r2SCAN+rVV10 predicts that an S atom (bonded to 2 H, and to Al of the surface; donating 2 H bonds to F) of intact adsorbed H2S on AlN(0001) with 0.75 F per top-layer Al atom (coverage 1.00 per nm²) (remark: the slab has an unscreened polarization field; a bond of the surface opens) has a r(S-H) of 1.36 Å, a S–Al bond length to the surface of 2.38 Å, a H-to-acceptor separation in the shortest hydrogen bond donated to fluorine of 1.94 Å and a height relative to the topmost heavy atom of the surface before adsorption of 0.6 Å.